Computed values

Compound	Space group	Case	Theory	Remark	CBM depth below vacuum [eV]	experiment
triclinic Gd₅Y₁₁O₂₄(011̄) slab	P1	terminated by GdO₃ over 2 Y, from the bulk band edges	HSE06 hybrid DFT	-	0.2	-
Zn2SnGeN4	I-4	(001) surface, ending in Sn (out of ZnSn) over 2 N, from the bulk band edges	r2SCAN meta-GGA	-	4.2	-
triclinic Cs(C₂HO₄)(C₂H₂O₄)·2H₂O(101̄) slab	P1̄	terminated by O over 2 H, from the bulk band edges	r²SCAN+rVV10	-	3.1	-
Fe2O2(TeO3)	P21/c	(10-1) surface, ending in O over O and Fe, from the bulk band edges	HSE06 hybrid DFT	-	4.1	-
Ca2GaRuO6	P21/c	(001) surface, ending in Ca2O2 over 2 O, from the bulk band edges	HSE06 hybrid DFT	-	2.5	-
orthorhombic Ba₂GaSbS₅(010) slab	Pnma	terminated by Ba over S, from the bulk band edges	r²SCAN+rVV10	-	1.4	-
Ge(SO3)2	P21/c	(001) surface, ending in half a plane of O over S, O, O, Ge, O, O, S and 2 O, from the bulk band edges	HSE06 hybrid DFT	-	4.6	-
delafossite AgAlO₂(112̄0) slab	R3̄m	terminated by AgAlO₂ over AgAlO₂, from the bulk band edges	HSE06 hybrid DFT	-	3.0	-
monoclinic MgSiAsP(010) slab	Cc	terminated by As over Mg, from the bulk band edges	HSE06 hybrid DFT	-	3.8	-
BiIrS	P213	(110) surface, ending in S over Ir, from the bulk band edges	HSE06 hybrid DFT	-	3.8	-
monoclinic Ca₅MnO₆(511̄) slab	C2/m	terminated by Ca₅MnO₆ over Ca₅MnO₆, from the bulk band edges	HSE06 hybrid DFT	-	-0.3	-
monoclinic Ca₂TaVO₆(010) slab	P2₁/c	terminated by 2 O over Ca, from the bulk band edges	r²SCAN+U	-	3.6	-
rhombohedral BaGeF₆(011̄2) slab	R3̄m	terminated by F over 2 F, from the bulk band edges	HSE06 hybrid DFT	-	2.0	-
orthorhombic V₂O₃(111) slab	Iba2	terminated by 3 O over 2 O, from the bulk band edges	r²SCAN+U	-	3.9	-
orthorhombic Zn₅Te₄S(010) slab	Imm2	terminated by Te over Zn and ZnS, from the bulk band edges	r²SCAN+rVV10	-	3.9	-
orthorhombic SnO₂(001) slab	Pbcn	terminated by O over Sn, O, O, Sn, O, O and Sn, from the bulk band edges	r2SCAN meta-GGA	-	6.2	SnO2 (P42/mnm): electron affinity 4.8 eV
cubic Sr2Si	Fm-3m	(331) surface, ending in Sr over Si, from the bulk band edges	r2SCAN meta-GGA	-	2.4	-
Nd3Au3Bi4	I-43d	(100) surface, ending in half a plane of Nd2Au2 over 2 Bi, from the bulk band edges	HSE06 hybrid DFT	4f levels left out	3.5	-
monoclinic CaSeO₃(101̄) slab	P2₁/c	terminated by O over O and CaO, from the bulk band edges	HSE06 hybrid DFT	-	1.7	-
cubic LaY₃O₆(110) slab	Ia3̄	terminated by O over YO, O and 2 La, from the bulk band edges	r2SCAN meta-GGA	-	0.1	-
BaDy2PdO5	P4/mbm	(101) surface, ending in Dy over 2 O, from the bulk band edges	HSE06 hybrid DFT	4f levels left out	1.0	-
cubic In₃GaSb₄(100) slab	P4̄3m	terminated by half a layer of In over 2 Sb, from the bulk band edges	r²SCAN+rVV10	-	4.3	-
Tl2AlF5	Cmcm	(010) surface, ending in half a plane of Tl over F, from the bulk band edges	HSE06 hybrid DFT	-	1.9	-
orthorhombic MnSn₂NbO₈(010) slab	Cmmm	terminated by 2 O over MnSn₂NbO₄, from the bulk band edges	r²SCAN+U	-	6.3	-
tetragonal Ba₄Zr₃TiO₁₂(101) slab	P4/mmm	terminated by O (out of ZrO₂) over Ba (out of BaO), O (out of TiO₂), Ba (out of BaO) and ZrO₂, from the bulk band edges	HSE06 hybrid DFT	-	1.8	-
orthorhombic BaAlF₅(110) slab	P2₁2₁2₁	terminated by half a layer of F over F, from the bulk band edges	HSE06 hybrid DFT	-	0.4	-
Bi4Ti3O12	Pc	(010) surface, ending in O over 3 O, from the bulk band edges	r2SCAN meta-GGA	-	3.8	-
rhombohedral Ba₃CaPdO₆(022̄1) slab	R3̄c	terminated by O over BaCa, from the bulk band edges	HSE06 hybrid DFT	-	1.6	-
orthorhombic Cd₄TeSe₃(001) slab	Pmm2	terminated by half a layer of Cd over 2 Se, from the bulk band edges	HSE06 hybrid DFT	-	4.4	-
monoclinic BaHf(PO₄)₂(101) slab	C2/m	terminated by O over O and 2 O, from the bulk band edges	r2SCAN meta-GGA	-	2.2	-
tetragonal NaLi₃(NH₂)₄(001) slab	I4̄	terminated by half a layer of Na over 2 H, from the bulk band edges	HSE06 hybrid DFT	-	0.7	-
rhombohedral NiGeO₃(0001) slab	R3̄	terminated by Ni over 3 O, from the bulk band edges	HSE06 hybrid DFT	-	1.6	-